Calculated properties

At the LAK on r2SCAN geometries level, an O atom (bonded to 2 In and 2 Zn; 4.00 Å from the defect) at interstitial H (charge -1; as H on metal; nearest metals Zn at 1.6 Å, In at 2.1 Å, In at 2.3 Å, Zn at 2.6 Å and Zn at 3.1 Å) in a-In-Zn-O (cation ratio In:Zn = 1:1) (remark: such values missed their lab check; a learned potential made the glass; usually not the lowest form at this charge; includes a lasting rearrangement of the glass; the sign means little, as η is near 1) shows a quadrupole coupling C_Q of ¹⁷O of 1.26 MHz.
At the LAK on r2SCAN geometries level, an O atom (bonded to 1 In, 1 Ga and 1 Zn at 1.80 to 2.06 Å) in amorphous mixed oxide of indium, gallium and zinc in the atomic proportions 1:2:1 (defect-free, quenched sample 3) (remark: such values missed their lab check; a learned potential made the glass) shows a quadrupole coupling C_Q of ¹⁷O of 4.82 MHz.
At the HSE06 on r2SCAN geometries level, an O atom (bonded to 2 In and 2 Ga; 3.20 Å from the defect) at an O vacancy holding one H (charge +1; as H on metal; the missing O was bonded to 2 In and 1 Zn; nearest metals In at 2.1 Å, In at 2.1 Å, Zn at 2.7 Å, Zn at 3.6 Å and Zn at 3.6 Å) in reduced-density amorphous InGaZnO4 (ρ = 5.53 g cm⁻³) (remark: such values missed their lab check; a learned potential made the glass) shows a quadrupole coupling C_Q of ¹⁷O of 1.58 MHz.
At the DFT (r2SCAN) level, an O atom (bonded to 4 Ga; 3.40 Å from the defect) at an O vacancy holding one H (charge +1; as H on metal; the missing O was bonded to 3 Ga; nearest metals Ga at 1.8 Å, Ga at 2.3 Å, Ga at 2.8 Å, Ga at 3.0 Å and Ga at 3.1 Å) in amorphous In-Ga-Zn oxide (In:Ga:Zn = 1:4:1) (remark: such values missed their lab check; a learned potential made the glass) shows a quadrupole coupling C_Q of ¹⁷O of 3.12 MHz and a field-gradient asymmetry η of 0.28.
According to DFT (r2SCAN), an O atom (bonded to 3 In and 1 Zn at 2.05 to 2.16 Å) in amorphous mixed oxide of indium, gallium and zinc in the atomic proportions 1:1:4 (defect-free, quenched sample 4) (remark: such values missed their lab check; a learned potential made the glass) has a quadrupole coupling C_Q of ¹⁷O of 2.37 MHz and a field-gradient asymmetry η of 0.69.
According to r2SCAN with semicore states, an O atom (bonded to 3 In and 1 Ga at 1.93 to 2.25 Å) in a-In-Ga-O (cation ratio In:Ga = 1:1) (defect-free, quenched sample 3) (remark: such values missed their lab check; a learned potential made the glass) has a quadrupole coupling C_Q of ¹⁷O of 2.56 MHz.
According to HSE06 on r2SCAN geometries, an O atom (bonded to 1 Ga and 2 Zn; 3.28 Å from the defect) at interstitial H (charge -1; as a hydroxyl; nearest metals In at 2.4 Å, In at 2.6 Å, Zn at 2.6 Å, In at 2.6 Å and In at 3.3 Å) in amorphous In-Ga-Zn oxide (In:Ga:Zn = 2:1:1) (remark: such values missed their lab check; a learned potential made the glass; it may ionize in a larger cell; metals trap two of the electrons, and in HSE06 such forms are almost never as stable as charge +1) has a quadrupole coupling C_Q of ¹⁷O of 5.49 MHz.
According to r2SCAN with semicore states, an O atom (bonded to 1 In and 2 Ga at 1.86 to 2.11 Å) in amorphous mixed oxide of indium, gallium and zinc in the atomic proportions 2:2:1 (defect-free, quenched sample 5) (remark: such values missed their lab check; a learned potential made the glass) has a quadrupole coupling C_Q of ¹⁷O of 4.34 MHz.
At the DFT (r2SCAN) level, an O atom (bonded to 2 In and 1 Ga; 2.57 Å from the defect) at interstitial H (charge -1; as H on metal; nearest metals In at 1.8 Å, Zn at 1.8 Å, Ga at 2.8 Å, In at 2.9 Å and Zn at 3.0 Å) in amorphous In-Ga-Zn oxide (In:Ga:Zn = 4:2:3) (remark: such values missed their lab check; a learned potential made the glass; usually not the lowest form at this charge) shows a quadrupole coupling C_Q of ¹⁷O of 4.91 MHz and a field-gradient asymmetry η of 0.76.
At the HSE06 on r2SCAN geometries level, an O atom (bonded to 4 In at 2.13 to 2.39 Å) in amorphous mixed oxide of indium, gallium and zinc in the atomic proportions 3:1:1 (defect-free, quenched sample 4) (remark: such values missed their lab check; a learned potential made the glass) shows a quadrupole coupling C_Q of ¹⁷O of 1.21 MHz.
At the HSE06 on r2SCAN geometries level, an O atom (bonded to 1 In and 3 Zn at 1.98 to 2.22 Å) in a-In-Zn-O (cation ratio In:Zn = 1:5) (defect-free, quenched sample 1) (remark: such values missed their lab check; a learned potential made the glass) shows a quadrupole coupling C_Q of ¹⁷O of 2.08 MHz.
According to DFT (r2SCAN), an O atom (neighbours Zn at 1.79 Å (which has 3 O), In at 2.06 Å (5 O), In at 2.06 Å (5 O); 3.19 Å from the defect) at an O vacancy (charge +2; the missing O was bonded to 2 In, 1 Ga and 1 Zn; nearest metals In at 2.1 Å, In at 2.3 Å, Ga at 2.4 Å, Zn at 2.9 Å and Ga at 3.3 Å) in amorphous In-Ga-Zn oxide (In:Ga:Zn = 3:1:2) (remark: such values missed their lab check; a learned potential made the glass; includes a lasting rearrangement of the glass) has a quadrupole coupling C_Q of ¹⁷O of 5.26 MHz and a field-gradient asymmetry η of 0.27.